formula  symmetry  method  ΔE_f [eV/atom]
MgWSe4  P2/c  r2SCAN meta-GGA  -0.5